Simulation summary

PBE+D3(BJ) predicts that ScVSe2Te2 (space group P-6m2) (+1% biaxial strain in the (0001) plane) has a DOS within ~0.2 eV of EF of 0.547 states/eV per atom, a spin polarisation of the electronic states near the Fermi level of -28.73 %, a maximum local spin moment of 0.882 μB, a strain energy per atom of 1.370 meV/atom and an average in-plane normal stress (+ tensile, − compressive) of 0.995 GPa. DFT (PBEsol) gives AuCuSn₂ (space group P3̄m1) a DOS within ~0.2 eV of EF of 0.326 states/eV per atom and an average Fermi velocity of 11.46 10⁵ m/s. DFT (PBEsol) gives MnCr₂CoB₂ (space group Cm) an E_f of -0.4 eV per atom. hybrid DFT (HSE06) gives wurtzite GaAs a calculated smallest direct gap of 0.933 eV. Experimentally, GaAs (F-43m) has a band gap of 1.35 eV (direct). PW91 gives Mg3Be3Zn2S8 (space group C2/m) (at 8 GPa) a calculated band-gap energy of 1.0 eV. DFT (PBEsol) predicts that alpha-quartz GeO₂ (space group P3₁21) has a crystal density of 4.252 g cm⁻³, a mean nearest-neighbour (NN) spacing of 1.752 Å, an a-axis lattice constant of 4.987 Å, a c of 5.691 Å and a shortest distance between germanium and a neighbouring atom of 1.752 Å. Experiment gives GeO2 (P3121) a density of 4.25 g/cm³ (hexagonal, 298 K) and a = 4.987, c = 5.652 Å (α-quartz type, 299 K). DFT (PBE) gives 24R-SiC (ε_biax = -2.4% in the (0001) plane) a lattice strain perpendicular to the (0001) planes of 0.486 %. DFT (PBEsol) predicts that AlN (+1% uniaxial deformation along [11̄00], cell otherwise fixed) has a mean nearest-neighbour (NN) spacing of 1.898 Å, a shortest Al–X distance (X in the first shell) of 1.898 Å and a maximum distance from Al to its first-shell neighbors of 1.908 Å. DFT (PBE) predicts that In₃Al₂P₂Sb₃ (space group Imm2) has an E_f of -0.2 eV per atom. DFT (PBEsol) gives Cd₃Zn₃C₂Te₂ (space group Cmm2) (remark: doubtful: it includes the strain energy of another functional's geometry) an E_f of 0.5 eV per atom. DFT (PBE) gives ScAlN₂ (space group P3m1) (remark: without LO-TO splitting) a top zone-centre optical mode of 654 1/cm. DFT (PBE) predicts that Cs₂RbTaS₈ (space group I4̄2m) has a directionally averaged hole effective mass (harmonic mean) of 1.457 m₀. SCAN predicts that LaScB₂O₆ (space group R3̄) (uniaxial [112̄0] strain of +0.75%) has a strain energy per atom of 0.298 meV/atom and a uniaxial normal stress (compression negative) of 1.230 GPa. DFT (PBEsol) predicts that Ga7AlP8 (space group P3m1) (-2% biaxial strain in the (0001) plane) has an electron effective mass of 0.31 m₀. DFT (PBEsol) gives In₆Sn (space group C2/m) (ε_biax = -1.5% in the (001) plane) (remark: doubtful: the k-mesh, or the interpolation on it, may be too coarse) a DOS within ~0.2 eV of EF of 0.446 states/eV per atom. AM05 gives BaSr2Ti3O9 (space group P4/mmm) an atomic volume of 12 Å^3/atom.